ScInAl2O6 in R3
functional: DFT-PBEsol
remark: doubtful: it includes the strain energy of another functional's geometry
energy of mixing ΔE_mix (reference states: InAlO3 and ScAlO3, both in space group R3c): 4.569 meV/atom